[r²SCAN] rocksalt niobium(IV) carbide (Fm-3m), dilute Cm solute: heat of solution of Cm on Nb's site = 0.27 eV, heat of solution of Cm on Nb's site at saturation = 0.98 eV, change of volume by one atom of Cm on Nb's site = 8.0 Å³, binding energy of Cm on Nb's site with a vacancy = 0.23 eV
[r²SCAN] SnCs4Se4 (Pnma): heat of formation = -1.25 eV atom⁻¹